Computed values

formula; symmetry; theory; result
Cd5S2Se2Te; I-4m2; DFT-r2SCAN; "crystallographic density D_x 5.300 g/cm3; average nearest-neighbor distance ⟨d_NN⟩ 2.627 Å; unit-cell edge length a 4.346 Å; lattice parameter c 30.25 Å; average of the 4 shortest interatomic distances from the Cd site 2.650 Å"
NaSrIrH6; P3m1; WC; atomic volume 11 Å^3/atom